DFT results

monoclinic Ca2Sr2CdO5 (Cm) / r2SCAN / E_mix (ref. CdSr4O5 and CdCa4O5, both C2/m): 18.41 meV/atom